gaseous Ni(PF3)⁻, doublet, anion of: (trifluorophosphine)nickel / ωB97X-D3(BJ) / distance between Ni and P 1.938 Å